First-principles data

[B3LYP-D4/C-PCM] first intermediate in the aqueous cleavage of the Si-Ge bond of Si(GeH3)(OH)2-GeH3 (a cluster model of SiGe) by F⁻ with NH4⁺, 3 further explicit waters, etchant at 1 mol/L, its parts already together, associative path; at this point: adduct: distance between the central Si and the leaving Ge = 2.479 Å, new-bond length d(Si–F) = 1.811 Å, angle between the newly formed bond and the leaving-group bond = 175 degrees
[B3LYP-D4/C-PCM] second transition state of Si-Ge bond breaking during aqueous etching of SiGe with HF (modeled by the SiH₂(OH)-Ge(SiH₃)₃ cluster), 3 further explicit waters, etchant at 1 mol/L, associative path; at this point: Si-Ge breaks (remark: the vibrations don't confirm a saddle): distance between the central Si and the leaving Ge = 3.500 Å, magnitude of the imaginary wavenumber = 28 1/cm